Task: estimate the TPSS result for CoAuSi2 (Pmn21).
Answer: theoretical band gap E_g 0.00 eV